Calculated properties

orthorhombic KTa2S4 (No. 25) by DFT (r2SCAN) → r2SCAN logarithmically averaged phonon energy ħω_log 13.0 meV, r2SCAN London penetration depth λL in the clean limit 126 nm, r2SCAN superconducting coherence length in the clean limit 83 nm, Fermi-surface variation of the superconducting energy gap Δ calculated with r2SCAN 62 %, λ⟨ω²⟩ (r2SCAN) 219 meV²
cubic La3PbN (No. 221) by DFT (r2SCAN) → r2SCAN logarithmically averaged phonon energy ħω_log 11.4 meV, r2SCAN London penetration depth λL in the clean limit 62 nm, r2SCAN superconducting coherence length in the clean limit 208 nm, Fermi-surface variation of the superconducting energy gap Δ calculated with r2SCAN 36 %, λ⟨ω²⟩ (r2SCAN) 181 meV², depairing critical current density in the clean limit 13 MA/cm²
tetragonal Ti2Cu2SiP (No. 99) by DFT (r2SCAN) → r2SCAN logarithmically averaged phonon energy ħω_log 24.4 meV, λ⟨ω²⟩ (r2SCAN) 208 meV²
hexagonal LaRh3B2 (No. 191) by DFT (r2SCAN) → r2SCAN logarithmically averaged phonon energy ħω_log 14.5 meV, r2SCAN London penetration depth λL in the clean limit 52 nm, r2SCAN superconducting coherence length in the clean limit 58 nm, Fermi-surface variation of the superconducting energy gap Δ calculated with r2SCAN 74 %, λ⟨ω²⟩ (r2SCAN) 543 meV²
Nb12AlGe2Te (Fm-3) by DFT (r2SCAN) → r2SCAN logarithmically averaged phonon energy ħω_log 17.0 meV, r2SCAN London penetration depth λL in the clean limit 100 nm, r2SCAN superconducting coherence length in the clean limit 4 nm, Fermi-surface variation of the superconducting energy gap Δ calculated with r2SCAN 24 %, λ⟨ω²⟩ (r2SCAN) 574 meV²
monoclinic Y2C2HCl (No. 8) by DFT (r2SCAN) → r2SCAN logarithmically averaged phonon energy ħω_log 27.2 meV, r2SCAN London penetration depth λL in the clean limit 66 nm, r2SCAN superconducting coherence length in the clean limit 47 nm, Fermi-surface variation of the superconducting energy gap Δ calculated with r2SCAN 35 %, λ⟨ω²⟩ (r2SCAN) 1763 meV²
Hf4AsSe3 (P-6m2) by DFT (r2SCAN) → r2SCAN logarithmically averaged phonon energy ħω_log 10.1 meV, r2SCAN London penetration depth λL in the clean limit 84 nm, r2SCAN superconducting coherence length in the clean limit 478 nm, Fermi-surface variation of the superconducting energy gap Δ calculated with r2SCAN 88 %, λ⟨ω²⟩ (r2SCAN) 91 meV²
hexagonal Tl2Sb (No. 189) by DFT (r2SCAN) → r2SCAN logarithmically averaged phonon energy ħω_log 4.2 meV, r2SCAN London penetration depth λL in the clean limit 98 nm, r2SCAN superconducting coherence length in the clean limit 129 nm, Fermi-surface variation of the superconducting energy gap Δ calculated with r2SCAN 44 %, λ⟨ω²⟩ (r2SCAN) 31 meV²
orthorhombic Zr2Nb2MoAl (No. 40) by DFT (r2SCAN) → r2SCAN logarithmically averaged phonon energy ħω_log 14.4 meV, r2SCAN London penetration depth λL in the clean limit 83 nm, r2SCAN superconducting coherence length in the clean limit 16 nm, Fermi-surface variation of the superconducting energy gap Δ calculated with r2SCAN 50 %, λ⟨ω²⟩ (r2SCAN) 287 meV²
tetragonal ThPtSi3 (No. 107) by DFT (r2SCAN) → r2SCAN logarithmically averaged phonon energy ħω_log 15.8 meV, r2SCAN London penetration depth λL in the clean limit 54 nm, r2SCAN superconducting coherence length in the clean limit 339 nm, Fermi-surface variation of the superconducting energy gap Δ calculated with r2SCAN 61 %, λ⟨ω²⟩ (r2SCAN) 295 meV²
hexagonal AcAgSn (No. 194) by DFT (r2SCAN) → r2SCAN logarithmically averaged phonon energy ħω_log 9.0 meV, λ⟨ω²⟩ (r2SCAN) 13 meV²
cubic SrLaRh4 (No. 216) by DFT (r2SCAN) → r2SCAN logarithmically averaged phonon energy ħω_log 13.0 meV, r2SCAN London penetration depth λL in the clean limit 56 nm, r2SCAN superconducting coherence length in the clean limit 568 nm, λ⟨ω²⟩ (r2SCAN) 95 meV²
YMgRh4 (P63mc) by DFT (r2SCAN) → r2SCAN logarithmically averaged phonon energy ħω_log 15.7 meV, λ⟨ω²⟩ (r2SCAN) 93 meV²
antiperovskite La3PbC by DFT (r2SCAN) → r2SCAN logarithmically averaged phonon energy ħω_log 12.1 meV, r2SCAN London penetration depth λL in the clean limit 88 nm, clean-limit coherence length 87 nm, Fermi-surface variation of the superconducting energy gap Δ calculated with r2SCAN 92 %, λ⟨ω²⟩ (r2SCAN) 274 meV²
orthorhombic Sr2Rh2Ir3B4 (No. 22) by DFT (r2SCAN) → r2SCAN logarithmically averaged phonon energy ħω_log 26.4 meV, r2SCAN London penetration depth λL in the clean limit 80 nm, r2SCAN superconducting coherence length in the clean limit 29 nm, Fermi-surface variation of the superconducting energy gap Δ calculated with r2SCAN 91 %, λ⟨ω²⟩ (r2SCAN) 1100 meV²
Nb12SnGe3 (Fm-3) by DFT (r2SCAN) → r2SCAN logarithmically averaged phonon energy ħω_log 15.4 meV, r2SCAN London penetration depth λL in the clean limit 97 nm, r2SCAN superconducting coherence length in the clean limit 4 nm, Fermi-surface variation of the superconducting energy gap Δ calculated with r2SCAN 32 %, λ⟨ω²⟩ (r2SCAN) 505 meV²